First-principles data

TbThPd (space group P42/mcm) by DFT (r2SCAN) (remark: 4f levels left out) => calculated bandgap energy 0.00 eV
CdInAsS (space group #160) by hybrid DFT (HSE06) => calculated bandgap energy 0.92 eV